DFT results

ωB97M-V//ωB97X-D3(BJ) predicts that gaseous Ni(cyclo[C(CH2CH2)CHCHCHCH])(EtCp) has a multiplicity of the most stable spin state of 2.

RPBE//rev-vdW-DF2 predicts that TiCl2* → TiCl* + Cl* on Si-terminated TiSi(210) (b < c < a) (remark: this method puts whole depositions too far uphill) has a ΔE_rxn (species adsorbed separately) of 1.02 eV.